Calculated properties

| compound | symmetry | system | method | remark | result |
|---|---|---|---|---|---|
| NixFe1−xCO3 (x = 0.5) | R-3c | random solid solution | r²SCAN+U | - | V/N 9.4 A^3/atom |
| ScPtSi | Pnma | (001) surface, ending in Sc over PtSi | r²SCAN | - | specific surface energy 2.08 J/m^2 |
| rhombohedral ZnInGaO4 | R3m | O_i | r²SCAN with HSE06 band edges | - | no. of unpaired e⁻ (charge +1) 1; no. of unpaired e⁻ (charge 0) 0.00; no. of unpaired e⁻ (charge -2) 0.00 |
| BaThBr6 | Pmma | K on Ba's site | r²SCAN+rVV10 with HSE06 band edges | further charges may be stable | emission FWHM at 300 K for electron capture in charge state 0 0.57 eV |
| orthorhombic CrSbSe3(101) slab | Pnma | top layer Sb, then a half-occupied layer of Se and Se, from the bulk band edges | HSE06 | - | E_vac − E_CBM 3.14 eV |
| KLaS2 | R-3m | K vacancy, in the growth that favours it most | r²SCAN+rVV10 with HSE06 band edges | further charges may be stable | ΔEf(q = +3) with the Fermi energy at the VBM 0.54 eV; ΔEf(q = +1) with the Fermi energy at the VBM 1.52 eV; ΔEf(q = 0) with the Fermi energy at the VBM 2.02 eV; ΔEf(q = -1) with the Fermi energy at the VBM 2.59 eV |
| monoclinic Ca6Sb2AsP | P21/c | Vac_P | r²SCAN+rVV10 with HSE06 band edges | further charges may be stable | (3+/2+) thermodynamic transition level above the valence band edge 0.00 eV; (3+/2+) thermodynamic transition level below the conduction band edge 1.69 eV; (2+/+) thermodynamic transition level above the valence band edge 0.77 eV; (2+/+) thermodynamic transition level below the conduction band edge 0.92 eV |
| BaMnSbF | P4/nmm | (101) surface, ending in Ba over MnF, from the bulk band edges | r²SCAN+rVV10 | - | E_vac − E_CBM 1.61 eV |